First-principles data

strontium platinum silicide (Sr<sub>2</sub>Pt<sub>2</sub>Si) (C2/c) by DFT-r2SCAN -> shear modulus of elasticity 34.2 GPa, Young's modulus E 88.7 GPa, Poisson's ratio ν 0.30, density 8.55 g/cc, B 71.7 GPa, universal elastic anisotropy index 0.35